First-principles data

With rev-vdW-DF2, we obtain for In(NO2)Cl2 (C2/c) a density of 3.09 g/cm³.

Calculations on Ti$_3$InH$_3$ (titanium indium hydride) (Pm$\bar{3}$n) with r2SCAN meta-GGA yield a density of 5.54 g/cm³, an energy above competing phases of -17 meV/atom, a cohesive energy of 3.80 eV/atom and a states at Fermi level of 0.42 per eV per atom.

Calculations on intermetallic Li$_2$IrPt (P$\bar{6}$m2) with r2SCAN+rVV10 yield a density of 12.55 g/cm³, an energy above competing phases of 19 meV/atom, a cohesive energy of 4.63 eV/atom and a states at Fermi level of 0.49 per eV per atom.

Calculations on NbMo2Ga (P42/mmc) with r2SCAN+rVV10 yield a density of 9.43 g/cm³, an energy above competing phases of 34 meV/atom, a cohesive energy of 5.68 eV/atom and a states at Fermi level of 0.50 per eV per atom.

Calculations on B3 C1 Nb5 (Cmcm) with r2SCAN meta-GGA yield a density of 7.60 g/cm³, a cohesive energy of 7.15 eV/atom and a states at Fermi level of 0.353 per eV per atom.

Calculations on O4 Pb1 Sb2 (C2/m) with r2SCAN+rVV10 yield a density of 7.03 g/cm³, an energy above competing phases of 6 meV/atom and a cohesive energy of 4.27 eV/atom.

Calculations on Sc$_2$In$_4$O$_9$ (scandium indium oxide) (P$\bar{3}$c1) with r2SCAN meta-GGA yield a density of 6.18 g/cm³, an energy above competing phases of 41 meV/atom and a cohesive energy of 5.36 eV/atom.

Calculations on magnesium thioaluminate (C2/m) with r2SCAN+rVV10 yield a density of 2.72 g/cm³ and a cohesive energy of 4.45 eV/atom.

Calculations on CsAuCl$_3$ (cesium gold chloride) (P2/m) with rev-vdW-DF2 yield a density of 4.83 g/cm³, an energy above competing phases of 55 meV/atom and a states at Fermi level of 0.10 per eV per atom.

Calculations on WBeB (tungsten beryllium boride) (I4$_1$md) with DFT (PBEsol) yield a density of 12.30 g/cm³ and a states at Fermi level of 0.33 per eV per atom.

Calculations on As2 Ba1 O8 Ti1 (C2/m) with r2SCAN meta-GGA yield a density of 4.33 g/cm³, an energy above competing phases of -19 meV/atom and a cohesive energy of 5.22 eV/atom.

Calculations on YCo$_2$B$_2$ (yttrium cobalt boride) (I4/mmm) with r2SCAN+rVV10 yield a density of 6.51 g/cm³, an energy above competing phases of -46 meV/atom, a cohesive energy of 5.92 eV/atom and a states at Fermi level of 0.30 per eV per atom.